Calculated properties

crystal; space group; functional; volume [Å³ per atom]
VWCr2 intermetallic; Fm-3m; PBEsol; 12.7